Simulation summary

LDA gives MoTi5 (P6/mmm) an average DOS within approximately ±0.2 eV of the Fermi level of 1.192 states/eV per atom.

MS-PBEl predicts that Al2AsGaP2 (I4mm) (+0.5% biaxial strain parallel to (110)) has an average DOS within approximately ±0.2 eV of the Fermi level of 0.395 states/eV per atom, an E(ε) − E(0) of 0.501 meV per atom and a ⟨σ∥⟩ (tension positive) of 0.921 GPa.

revTPSS gives Ag2LaSn2 (I4/mmm) an average DOS within approximately ±0.2 eV of the Fermi level of 0.268 states/eV per atom.

PBEsol gives AsC2GeMo4 (P-6m2) an average DOS within approximately ±0.2 eV of the Fermi level of 0.586 states/eV per atom.

PBEsol predicts that PbTa2 (I4/mmm) has an average DOS within approximately ±0.2 eV of the Fermi level of 0.427 states/eV per atom, a Fermi-surface average of vF of 5.260 10⁵ m/s, an arithmetic mean of the Voigt and Reuss shear moduli of 79.55 GPa, an E_VRH of 204.4 GPa, an elastic stiffness constant C11 of 245.8 GPa and an elastic stiffness constant C12 of 140.6 GPa.

PBEsol predicts that Al2Au5Ca2 (P4/mmm) (remark: doubtful) has an average DOS within approximately ±0.2 eV of the Fermi level of 0.419 states/eV per atom.

optB88-vdW gives In2OTi6 (P-3m1) (initially C2/m) an average DOS within approximately ±0.2 eV of the Fermi level of 1.110 states/eV per atom and an energy relative to the P-3m1 phase of 0.00 meV per atom.

r²SCAN gives CaGaLaSi (Amm2) an average DOS within approximately ±0.2 eV of the Fermi level of 0.376 states/eV per atom, a Fermi-surface average of vF of 3.337 10⁵ m/s, an arithmetic mean of the Voigt and Reuss shear moduli of 37.13 GPa, an E_VRH of 91.25 GPa, a ν (Hill average) of 0.229 and an isotropic aggregate VP of 4.889 km/s.

LDA predicts that Ag3Al5 (Pmmm) has an average DOS within approximately ±0.2 eV of the Fermi level of 0.356 states/eV per atom.

LDA gives CaORh (P42/mmc) an average DOS within approximately ±0.2 eV of the Fermi level of 0.855 states/eV per atom.

optB88-vdW gives FeZr2Ga2 (P4/mbm) an average DOS within approximately ±0.2 eV of the Fermi level of 0.713 states/eV per atom, a DOS spin polarization near EF of -12.32 % and a max. atomic spin moment ms of 1.804 μB.

optB88-vdW gives InMgNiPt (F-43m) (under uniaxial strain of -1% in the [111] direction) an average DOS within approximately ±0.2 eV of the Fermi level of 0.522 states/eV per atom, a Fermi-surface average of vF of 6.670 10⁵ m/s, an E(ε) − E(0) of 0.912 meV per atom and a σ (uniaxial, tension positive) of -1.835 GPa.

PBEsol predicts that NiPt3 (P4/nmm) has an average DOS within approximately ±0.2 eV of the Fermi level of 1.679 states/eV per atom, a DOS spin polarization near EF of -14.85 % and a max. atomic spin moment ms of 0.592 μB.

r²SCAN gives N2TeTi2 (P-3m1) an average DOS within approximately ±0.2 eV of the Fermi level of 0.290 states/eV per atom, an arithmetic mean of the Voigt and Reuss shear moduli of 62.89 GPa, an E_VRH of 162.2 GPa, an elastic stiffness constant C11 of 242.5 GPa, an elastic stiffness constant C12 of 141.1 GPa and an elastic stiffness constant C13 of 62.54 GPa.

r²SCAN predicts that Ni7Pt (P-6m2) has an average DOS within approximately ±0.2 eV of the Fermi level of 1.415 states/eV per atom, a DOS spin polarization near EF of -78.70 % and a max. atomic spin moment ms of 0.822 μB.

r²SCAN predicts that Ag2CuO4Os (P2/m) (remark: doubtful) has an average DOS within approximately ±0.2 eV of the Fermi level of 0.475 states/eV per atom.

vdW-DF-cx predicts that Al4Cu2Nb3 (C2/m) has an average DOS within approximately ±0.2 eV of the Fermi level of 0.572 states/eV per atom.

LDA gives PtTe4Ti (P2/m) (6 GPa) an average DOS within approximately ±0.2 eV of the Fermi level of 0.636 states/eV per atom.

PBEsol+SOC gives Cr3Ru (Pm-3n) (on the lattice of Cr3Co) an average DOS within approximately ±0.2 eV of the Fermi level of 1.282 states/eV per atom and a max. atomic spin moment ms of 0.000 μB.

revTPSS predicts that AgHfMgTi (P4mm) has an average DOS within approximately ±0.2 eV of the Fermi level of 0.542 states/eV per atom and a Fermi-surface average of vF of 3.624 10⁵ m/s.

AM05 gives CrPt3Ti4 (P4/mmm) an average DOS within approximately ±0.2 eV of the Fermi level of 1.038 states/eV per atom.

rVV10 predicts that tantalum ditelluride (TaTe2) (R-3m) has an average DOS within approximately ±0.2 eV of the Fermi level of 0.659 states/eV per atom, an arithmetic mean of the Voigt and Reuss shear moduli of 20.76 GPa, an E_VRH of 52.08 GPa, an elastic stiffness constant C11 of 90.63 GPa, an elastic stiffness constant C12 of 19.85 GPa and an elastic stiffness constant C13 of 16.32 GPa.

rSCAN predicts that Hg4SnSe2Te3 (R3m) has an average DOS within approximately ±0.2 eV of the Fermi level of 0.266 states/eV per atom.

HSE06 gives Cd6LaSc (P4/mmm) (+1.6% biaxial strain in the (001) plane) an average DOS within approximately ±0.2 eV of the Fermi level of 0.312 states/eV per atom.

LDA predicts that Br3CoK (P63/mmc) (ferromagnetic order) has an average DOS within approximately ±0.2 eV of the Fermi level of 0.993 states/eV per atom, a DOS spin polarization near EF of -94.92 % and a max. atomic spin moment ms of 2.403 μB.

LAK predicts that CoIrSi4 (P4/mmm) has an average DOS within approximately ±0.2 eV of the Fermi level of 0.281 states/eV per atom.

PBEsol predicts that CoFe3Si4 (R3) (+1.2% biaxial strain parallel to (0001)) has an average DOS within approximately ±0.2 eV of the Fermi level of 0.809 states/eV per atom, a DOS spin polarization near EF of -1.41 %, a max. atomic spin moment ms of 0.675 μB, an E(ε) − E(0) of 4.311 meV per atom and a ⟨σ∥⟩ (tension positive) of 5.128 GPa.

PBEsol gives ordered SrCuSi0.5Ge2.5 (Amm2) an average DOS within approximately ±0.2 eV of the Fermi level of 0.215 states/eV per atom.

r²SCAN+SOC gives B3GaP2Sb2 (Amm2) an average DOS within approximately ±0.2 eV of the Fermi level of 0.112 states/eV per atom.

SCAN gives Zn2SnTe3 (P-3m1) an average DOS within approximately ±0.2 eV of the Fermi level of 0.163 states/eV per atom.

HSE06 predicts that D022 VAl3 (I4/mmm) (+2% biaxial strain in the (110) plane, other dimensions held) has an average DOS within approximately ±0.2 eV of the Fermi level of 0.119 states/eV per atom, an E(ε) − E(0) of 11.88 meV per atom and a ⟨σ∥⟩ (tension positive) of 6.370 GPa.

r²SCAN predicts that NiAgAu2In2 (P3m1) has an average DOS within approximately ±0.2 eV of the Fermi level of 0.275 states/eV per atom, an elastic stiffness constant C11 of 116.1 GPa, an elastic stiffness constant C12 of 135.6 GPa, an elastic stiffness constant C13 of 73.88 GPa, an elastic stiffness constant C33 of 85.54 GPa and an elastic stiffness constant C44 of 7.83 GPa.